According to TM, La3Cu4Al4 [I-43m] (remark: doubtful: it includes the strain energy of another functional's geometry) has a ΔE_f of -0.29 eV/atom.

At the GGA-PBEsol level, double perovskite MgLa2PtO6 shows a calculated minimum direct band gap of 2.185 eV.